{"formula": "Zr₄Sb₂O(001) surface", "sg": "I4/mmm", "xc": "r²SCAN", "surface energy γ [J m⁻²]": 1.01}
{"formula": "W₂Ge₃Si(001) surface", "sg": "P4̄m2", "case": "slab: large", "xc": "r²SCAN", "ΔE_H* (r2SCAN) [eV]": -0.24, "ΔE_Cl* (r2SCAN) [eV]": -0.86, "E_ads(H) − E_ads(Cl) (r2SCAN) [eV]": 0.62}
{"formula": "W₂MoTe₆", "sg": "Cm", "xc": "r2SCAN+rVV10", "net magnetic moment μ [μB/atom]": 0.00}
{"formula": "AgTaMoS₄", "sg": "P2/m", "xc": "r2SCAN+rVV10", "shear elastic modulus [GPa]": 34, "modulus of elasticity in tension [GPa]": 88}
{"formula": "InAl₄N₅", "sg": "I4̄", "xc": "r²SCAN", "mean atomic volume [Å^3/atom]": 11.3}
{"formula": "CaPa2CO4", "sg": "R-3m", "xc": "r²SCAN", "D_calc [g/cm3]": 8.32, "energy above the lowest-energy combination of other phases [meV/atom]": 134, "atomization energy per atom [eV per atom]": 7.16}
{"formula": "Sr5Rh16O32", "sg": "P1", "xc": "r²SCAN", "shear elastic modulus [GPa]": 81, "modulus of elasticity in tension [GPa]": 210}
{"formula": "Sr₄AcAsSe₄", "sg": "I4/m", "case": "neutral vacant selenium site", "xc": "r2SCAN+rVV10", "change in net magnetic moment per vacancy [μ_B]": 0.00}